DFT results

Crystal	Space group	System	Functional	Result
Fe-Ni compound Fe4Ni	R-3m	-	PBEsol	DOS within ~0.2 eV of E_F 1.073 states/eV per atom; spin polarization near the Fermi level -59.61 %; maximum site-projected spin moment 2.543 Bohr magnetons
Cu-Ga-Al compound CuGaAl	Fmmm	-	PBEsol	DOS within ~0.2 eV of E_F 0.339 states/eV per atom
Sr2FeO2I2	-	nanosheet	RPBE+U	DOS within ~0.2 eV of E_F 0.189 states/eV per atom; spin polarization near the Fermi level -80.34 %; maximum site-projected spin moment 3.672 Bohr magnetons
Pd3PtGe2Si2	Pm	+1% uniaxial deformation along [100]	r²SCAN	DOS within ~0.2 eV of E_F 0.243 states/eV per atom
TiNb5	P2/m	on the lattice of ZrNb5	AM05	DOS within ~0.2 eV of E_F 1.620 states/eV per atom
Ta-W compound Ta2W	Fmmm	-0.75% uniaxial deformation along [100]	LDA	DOS within ~0.2 eV of E_F 0.868 states/eV per atom; ⟨v_F⟩ 6.016 10⁵ m/s; elastic strain energy 0.759 meV/atom; uniaxial stress (+ tensile, − compressive) -1.702 GPa
HfSnSe2Te2	-	nanosheet, isotropic in-plane strain of -0.5%	PBEsol	DOS within ~0.2 eV of E_F 0.248 states/eV per atom; elastic strain energy 0.521 meV/atom; average in-plane stress σ_2D (+ tensile, − compressive) -0.350 N/m
platinum palladium ruthenium silicide Pt2Pd3RuSi3	Pm	-	revTPSS	DOS within ~0.2 eV of E_F 0.409 states/eV per atom